RuLaBa2O6 (P-1) (biaxially strained by -0.5% in the (100) plane) was studied in DFT-HSE06 (remark: not the ground state), where its theoretical band gap equals 2.20 eV. Within DFT-PBEsol, HfLi2Br6 (R-3) is found to have a theoretical band gap of 3.23 eV. Within WC, ZnNa2OTe (P4/mmm) is found to have a theoretical band gap of 0.00 eV. Ag3CdPt6 (Pm) (biaxially strained by +2.25% in the (010) plane) was studied in DFT-HSE06, where its theoretical band gap equals 0.00 eV. Hg4BrCl5I2 (Fmm2) was studied in evGW0@r2SCAN, where its theoretical band gap equals 2.65 eV. F (elemental fluorine) (I4/m) was studied in TASK, where its theoretical band gap equals 4.55 eV. Within DFT-HSE06, TaPd2Cu (I4/mmm) is found to have a theoretical band gap of 0.00 eV. ZnCdMgO3 (P3m1) (uniaxial [1-100] strain of -0.75%) was studied in DFT-HSE06, where its theoretical band gap equals 1.99 eV.